one adsorbed gold atom at a step with a triangular microfacet (B type) on the (0001) surface of titanium was studied in RPBE (remark: the same calculation in r2SCAN+rVV10 missed its lab check on barriers), where its energy barrier for adatom hops across the upper terrace equals 0.096 eV, its ledge diffusion barrier, hopping at the foot of the step equals 0.216 eV, its energy barrier for an adatom at the upper step edge to hop down to the lower terrace equals 0.550 eV, its ΔEES for the hopping mechanism, ETS(descent) − ETS(terrace) equals 0.419 eV, its Ea for step descent by exchange (initial state at the upper step edge) equals 0.443 eV and its step-edge (Ehrlich–Schwoebel) barrier for interlayer exchange, descent saddle minus terrace saddle equals 0.312 eV.
Within DFT (r2SCAN), a Bi(112̄0) slab [R3̄m] (A7 structure, 15.9 Å slab, with a stepped cut in a cell of 7.85 × 8.69 Å at 108°) (remark: may depend on the slab's thickness) is found to have an E_vac − EF of 3.90 eV. In experiments on Bi (rhombohedral, R-3m), the work function is 4.4 eV (photoelectric).
Within r2SCAN+rVV10, Y/W co-doped orthorhombic Pbcn HfO₂ with 12.5% Y and 6.25% W on the cation sites (0 GPa, Hf₂₆Y₄W₂O₆₄ quasirandom supercell, single configuration) is found to have an effective coordination number of yttrium of 5.7, a mean bond length around Y of 2.220 Å, an effective coordination number of hafnium of 5.7, a mean bond length around Hf of 2.079 Å, an effective coordination number of tungsten of 5.2 and a mean bond length around W of 1.893 Å.
A surface O atom (bonded to 2 H and Ti; donating an H bond to O; 0.1 Å above the adsorbate-free surface's top heavy atom) beside reacted SiH2I2 (split into H2ISi (on O) and I (on Ti)) on surface-hydroxylated anatase TiO₂(001) (4.7 OH_t/nm²) (at a coverage of 0.78/nm²) was studied in PBEsol ΔSCF on r2SCAN+rVV10 geometries (remark: its lab check passed, but had no case like this; the real surface's full reconstruction is left out; other products may be lower), where its BE(O 1s) relative to E_vac of the surface prior to adsorption (single-line experimental calibration) equals 538.77 eV and its O 1s core-level shift with respect to the substrate line equals 3.09 eV.
One triplet O2 molecule in amorphous phase of La₂Si₂O₇ (static geometry at the minimum-energy site of one simulation cell, centre 2.32 Å from the closest atom of the guest-free glass, closest contact O···O = 2.76 Å) was studied in r2SCAN+rVV10 (remark: a learned potential made the glass; bonds of the glass change; the search can miss sites where the gas takes an electron or reacts), where its q_Bader(molecule) equals -0.08 e, its fraction of the gas-phase spin moment remaining localized on the molecule equals 0.96, its bond length of the molecule equals 1.230 Å, its maximum atomic displacement of the glass equals 1.32 Å, its glass-network distortion energy ΔE_dist equals 0.35 eV and its residual E_strain (gas removed) equals 0.28 eV.
the elementary step BHOC(CH₃)(CHC(CH₃)(O))* → BOC(CH₃)(CHC(CH₃)(O))* + H* over the Rh(100) slab was studied in r2SCAN+rVV10//rev-vdW-DF2 (remark: the same calculation in rev-vdW-DF2 missed its lab check; a bond is so stretched that an adsorbate may be little more than its pieces), where its energy barrier for the surface reaction from the adsorbed initial state equals 0.00 eV.
Within optB88-vdW//rev-vdW-DF2, the reaction ZrCpCl3(g) + 7/6 Si3H8(g) → ZrSi2(s) + CpH(g) + 3/2 SiCl2(g) + 25/6 H2(g) (remark: this method missed its lab check, putting depositions too far uphill) is found to have an electronic energy change of the reaction, ΔE of 3.10 eV, a ΔG_rxn (200 °C, each gas at 1 bar) of 0.49 eV, a ΔG_rxn (300 °C, each gas at 1 bar) of -0.01 eV and a ΔG_rxn (400 °C, each gas at 1 bar) of -0.50 eV.
Within PBEsol on r2SCAN geometries, the Te recoil in Sb₂Te₃ (tetradymite structure, PKA bonded to 6 Sb, 140-atom supercell at 0 K, r2SCAN+rVV10 lattice constants, recoil direction [0.07 -1 0.93 0.13], 47° off the nearest bond direction, impact parameter 1.9 Å to the Te atom 4.0 Å ahead, single trajectory at a PKA energy of 13.1 eV) (remark: not checked against measurements) is found to have a stored defect energy after relaxation of 3.88 eV.
the gas-phase ion-pair formation e⁻ + Y(NH2)(NEtMe)2 → Y(NEtMe)2⁺ (rearranged) + NH2⁻ + e⁻ was studied in B2GP-PLYP-D3(BJ)//ωB97X-D3(BJ) (remark: not checked against measurements), where its thermochemical threshold at 0 K equals 8.31 eV.
An aluminum vacancy defect in theta-Al₂O₃ (Al sublattice position coordinated by 4 O atoms, mean separation 1.77 Å, total spin magnetization 2 μB (charge state -1), 1 μB (charge state -2), metastable state of the -1 defect) was studied in r2SCAN + one-dimensional multiphonon theory with HSE06 coupling (remark: from an extrapolated curve; near or past the s-wave limit, so it only shows fast capture; depends on where the coupling is taken; such values missed their lab check badly, and real capture can be far faster), where its direct multiphonon hole capture cross-section at 300 K, charge state -2 equals 1.5e-12 cm².
freestanding 2H-WS₂ (monolayer, 4% biaxial tensile strain) with one adsorbed Ni atom was studied in r2SCAN+rVV10 (remark: such values missed their lab check), where its donor level (+/0) above Ev equals -0.23 eV, its donor level (+/0) below Ec equals 1.24 eV and its ε(+1/0) vs. vacuum equals -5.92 eV.
Within DFT (r2SCAN), a Zn atom (bonded to 4 O; 2.13 Å from the defect) at an O vacancy holding one H (charge +1; as H on metal; the missing O was bonded to 1 In, 2 Ga and 1 Zn; nearest metals Ga at 2.0 Å, Zn at 2.1 Å, In at 2.3 Å, Ga at 2.4 Å and Ga at 3.4 Å) in non-crystalline In–Ga–Zn oxide with [In]:[Ga]:[Zn] = 2:3:1 (remark: not checked against measurements; a learned potential made the glass; includes a lasting rearrangement of the glass; without the cell's charged background, about 0.2 eV higher per unit of positive charge; with the core hole its sign may differ) is found to have an initial-state contribution to the Zn 1s binding energy shift from the average over Zn atoms in the defect-free film of -0.30 eV and a Zn 1s BE shift (initial state only, same atom, defective minus pristine) of -0.32 eV.
GaN with 33.3% cation-site Lu doping in the layered-hexagonal (h-BN-type) phase, layers held planar (pinned to the wurtzite polymorph's (0001) surface mesh, biaxial in-plane strain of +2%, cation disorder from a single Ga₃₂Lu₁₆N₄₈ SQS) was studied in DFT (r2SCAN) (remark: the same calculation in HSE06 missed its lab check), where its calculated band gap (counting any defect levels) equals 1.66 eV.
Within HSE06 ΔSCF on r2SCAN+rVV10 geometries, an F atom (bonded to H, and to Hf of the surface; donating an H bond to F) of intact adsorbed HF on am-HfO₂ with a surface F concentration of 6.7 at./nm² (at a coverage of 0.84/nm²) (remark: its lab check passed, but had no case like this; one small patch, and a learned potential made the glass; the surface is metastable, as it has a lower form; at best metastable, as a reacted form is lower; a bond of the surface opens) is found to have a BE(F 1s) relative to E_vac of the surface prior to adsorption (single-line experimental calibration) of 692.89 eV.
a C dangling bond (backed by three Si, a C adatom over a second-layer C) with added OH near the interface of SiO2 on the polar faces of 4H-SiC (0.4 Å into the amorphous SiO2 from interface 1, the Si face, (0001), of 4H-SiC against SiO2) was studied in TASK (remark: one site in one model; a lower structure may be missing; the defect moves or rebonds away from this site; its depth differs with its charge; the same calculation in HSE06 missed its lab check), where its Et − Ev (+2/0), 4H-SiC equals 0.34 eV.
An In atom (bonded to 7 O at 2.15 to 2.60 Å) in amorphous InGaO_x (In/Ga = 2/1) (quenched sample no. 5, free of defects) was studied in HSE06 on r2SCAN geometries (remark: such values missed their lab check, which had only other elements; a learned potential made the glass), where its indium-115 quadrupolar coupling C_Q equals 214 MHz.